Calculated properties

Compound & Space group & System & Theory & Remark & Result \\
\hline
Ba2InGa7 & P-4m2 & neutral Ba-on-Ga antisite (site 2 of 5), 30-atom cell, from the pure elements & SevenNet-0 (machine-learned potential) & - & formation energy 0.7 eV \\
SrAgSi & P63/mmc & Ba substituting for Sr, 1 in 8 & PBEsol & - & substitution energy E$_{sub}$ 0.1 eV \\
Co3 Si1(100) & I4/mmm & 7.1 Å film & PBEsol & - & surface energy γ 2.8 J m-2 \\
C1 Cu1 Ni1 Y2 & P4/mmm & neutral carbon-on-nickel antisite defect (CNi), 30-atom cell & r2SCAN & - & average outward breathing displacement of the defect's nearest neighbours -0.453 angstrom; displacement d$_{max}$ of the most displaced host atom 0.453 angstrom \\
Al6 Co5 Ir1(010) & Cmmm & 12.1 Å film & HSE06 & doubtful: it includes the strain energy of another functional's geometry & surface energy γ 2.5 J m-2 \\
La1 O6 Pb1 Sb1(11$\bar{2}$0) & P312 & 5.5 Å film & SevenNet-l3i5 (machine-learned potential) & - & surface energy γ 0.9 J m-2 \\
Re4CrSi3 & I4/mcm & - & revTPSS & doubtful: it includes the strain energy of another functional's geometry & heat of formation -0.3 eV atom⁻¹ \\
Cs3 Cu1 Rb2 Sb2 & R$\bar{3}$m & neutral cesium-site vacancy (VCs) (next to 4 Cs, 3 Cu, 4 Rb and 3 Sb), 32-atom cell & Hartree-Fock & - & net spin magnetisation per cell 1 μB; largest local magnetic moment (spin contribution) 0.254 μB \\
Ag1 Au1 Bi1 Se3(010) & P2$_1$/m & 6.1 Å film & r2SCAN & - & work function 4.9 eV \\
C2 Mo1 U1(001) & Pnma & 11.0 Å film & SG4 & - & work function 4.6 eV \\
Al1 As1 C2 Nb4(11$\bar{2}$0) & P$\bar{6}$m2 & 6.4 Å film & AM05 & doubtful: it includes the strain energy of another functional's geometry & surface energy γ 2.7 J m-2 \\
Ca1 Pt1 Si1(010) & Pnma & 8.7 Å film & r2SCAN+SOC & - & mean density of states in a window of roughly ±0.2 eV centred on E$_F$ 0.421 states/eV per atom \\
Co1 Pd1 Pt1 V1 & I$\bar{4}$m2 & iron on the cobalt site (Fe$_{\mathrm{Co}}$), 1 in 8 & r2SCAN & doubtful & mean density of states in a window of roughly ±0.4 eV centred on E$_F$ 0.671 states/eV per atom; spin polarization near E$_F$ -54.95 %; net spin magnetisation per cell 2.961 μB; largest local magnetic moment (spin contribution) 3.133 μB \\
Ga1 Pd2 Sr2 & Immm & - & r2SCAN & - & length of lattice vector a 4.348 angstrom; lattice parameter b 5.853 angstrom; unit cell dimension c 9.565 angstrom; mass density 6.247 g/cc; mean nearest-neighbor separation 2.845 angstrom; minimum interatomic distance 2.589 angstrom \\
Ta3MoS7Se & R3m & neutral Mo interstitial, 36-atom cell, from the pure elements & rVV10 & doubtful: the cells may differ in a second way, such as a distortion that only some of them made, so their differences needn't come from the stated change & formation energy 1.6 eV \\
Ag1 As2 In3 S2 & P$\bar{4}$m2 & neutral indium-site vacancy (VIn) (next to 2 As and 2 S), 32-atom cell, from the pure elements & PBEsol & - & formation energy 3.2 eV \\